Computed values

| Crystal | System | Functional | Remark | E − E_rutile [meV per formula unit] |
|---|---|---|---|---|
| brookite TiO2 with 4 Al for Ti and 4 Sb for Ti in 8 formula units | lowest-energy configuration found, zero stress | HSE06 on r2SCAN+rVV10 geometries | the same calculation in r2SCAN+rVV10 missed its lab check; these methods wrongly put other TiO2 phases below rutile; the brookite cell's phonons weren't tested | 115.5 |
| Sr-doped, O-deficient anatase TiO2 (1 Sr_Ti + 1 V_O in 8 f.u.) | lowest-energy configuration found, zero stress | DFT (LDA) | the same calculation in r2SCAN+rVV10 missed its lab check; the anatase cell is probably only metastable; the anatase cell is partly reconstructed; these methods wrongly put other TiO2 phases below rutile | -92.7 |
| α-PbO2-type TiO2 supercell (8 formula units) containing 2 La_Ti and 2 Cl_O substitutional defects | lowest-energy configuration found, zero stress | r2SCAN+rVV10 | this method missed its lab check; the rutile cell is probably only metastable; the rutile cell is partly reconstructed; the α-PbO2-type cell is partly reconstructed; these methods wrongly put other TiO2 phases below rutile; the α-PbO2-type cell's phonons weren't tested | -154.6 |
| anatase TiO2:Al,P (1 Al and 1 P at Ti sites, 8-formula-unit cell) | lowest-energy configuration found, zero stress | DFT (LDA) | the same calculation in r2SCAN+rVV10 missed its lab check; these methods wrongly put other TiO2 phases below rutile | -14.5 |
| α-PbO2-type TiO2 with 5 Sn for Ti in 8 formula units | one quasi-random cell, stress-free | DFT (LDA) | the same calculation in r2SCAN+rVV10 missed its lab check; these methods wrongly put other TiO2 phases below rutile; the α-PbO2-type cell's phonons weren't tested | -13.2 |
| Si-alloyed anatase TiO2 with 3 Si on the Ti sublattice per 8 formula units | one special quasirandom structure, stress-free | DFT-PBEsol | the same calculation in r2SCAN+rVV10 missed its lab check; these methods wrongly put other TiO2 phases below rutile | -8.2 |
| Y-doped, O-deficient anatase TiO2 (2 Y_Ti + 1 V_O in 12 f.u.) | lowest-energy configuration found, zero stress | HSE06 on r2SCAN+rVV10 geometries | the same calculation in r2SCAN+rVV10 missed its lab check; the rutile cell can't hold a distortion that may lower it; these methods wrongly put other TiO2 phases below rutile | -93.5 |
| TiO2:In (α-PbO2 structure, 2 In_Ti and 1 V_O in the 12-f.u. cell) | lowest-energy configuration found, zero stress | DFT (LDA) | the same calculation in r2SCAN+rVV10 missed its lab check; the rutile cell can't hold a distortion that may lower it; these methods wrongly put other TiO2 phases below rutile; the α-PbO2-type cell's phonons weren't tested | -35.9 |
| brookite TiO2 with 2 Er for Ti and 1 O vacancy in 16 formula units | lowest arrangement found, stress-free | DFT (LDA) | the same calculation in r2SCAN+rVV10 missed its lab check; the rutile cell can't hold a distortion that may lower it; these methods wrongly put other TiO2 phases below rutile; the brookite cell's phonons weren't tested | -30.8 |
| (Ga, Ta) co-doped TiO2 in the α-PbO2 structure (1 Ga and 1 Ta on Ti sites per 16 f.u.) | lowest-energy configuration found, zero stress | DFT-PBEsol | the same calculation in r2SCAN+rVV10 missed its lab check; these methods wrongly put other TiO2 phases below rutile; the α-PbO2-type cell's phonons weren't tested | -20.8 |
| anatase TiO2:Be,Ta (1 Be and 2 Ta at Ti sites, 16-formula-unit cell) | lowest-energy configuration found, zero stress | r2SCAN+rVV10 | this method missed its lab check; the rutile cell is partly reconstructed; the rutile cell can't hold a distortion that may lower it; these methods wrongly put other TiO2 phases below rutile | 36.6 |
| brookite TiO2 with 2 Al for Ti and 1 O vacancy in 16 formula units | lowest arrangement found, stress-free | DFT-PBEsol | the same calculation in r2SCAN+rVV10 missed its lab check; these methods wrongly put other TiO2 phases below rutile; the brookite cell's phonons weren't tested | -15.7 |